[HSE] FeScB4 in Pbam, structure optimized with r2SCAN, axes chosen so that b > a > c: ballistic-limit conductance per cross-sectional area, current crossing the (111) plane = 0.0891 ×10¹⁵ S/m²
[r²SCAN] LaTe2 in Pma2, r2SCAN cell and atomic positions, with c > a > b (remark: without dispersion, so weakly bound layers or chains may lie too far apart; its Fermi surface is small, so slight doping could change this greatly): ballistic-limit conductance per cross-sectional area, current crossing the (001) plane = 0.00374 ×10¹⁵ S/m², ballistic-limit conductance per cross-sectional area, current crossing the (100) plane = 0.0210 ×10¹⁵ S/m², ballistic-limit conductance per cross-sectional area, current crossing the (010) plane = 0.0152 ×10¹⁵ S/m², ballistic-limit conductance per cross-sectional area, current crossing the (110) plane = 0.0148 ×10¹⁵ S/m², ballistic-limit conductance per cross-sectional area, current crossing the (101) plane = 0.0157 ×10¹⁵ S/m², ballistic-limit conductance per cross-sectional area, current crossing the (011) plane = 0.0139 ×10¹⁵ S/m²
[r²SCAN] ReBiO4 in Cmcm, r2SCAN-optimized geometry with lattice parameters a < c < b: ballistic-limit conductance per cross-sectional area, current crossing the (111) plane = 0.438 ×10¹⁵ S/m²
[GGA-PBEsol] Sr2Au6Zn3 in R-3c, r2SCAN structure: ballistic-limit conductance per cross-sectional area, current crossing the (0001) plane = 0.450 ×10¹⁵ S/m², ballistic-limit conductance per cross-sectional area, current crossing the (10-10) plane = 0.425 ×10¹⁵ S/m², ballistic-limit conductance per cross-sectional area, current crossing the (11-20) plane = 0.421 ×10¹⁵ S/m², ballistic-limit conductance per cross-sectional area, current crossing the (10-11) plane = 0.429 ×10¹⁵ S/m²